Compound & System & Functional & Wiberg index of the mercury–carbon bond to the ligand & min. Hg–O(aqua) Wiberg bond order (WBO) & max. WBI(Hg–OH2) \\
\hline
aqueous [Hg(C5H7O2)(H2O)3]⁺ & roughly seesaw, singlet, ligand bound by 1 C; ligand, in any protonation state: acetylacetonate & ωB97M-V/SMD//B3LYP-D4 with no outer waters & 0.57 & 0.04 & 0.18 \\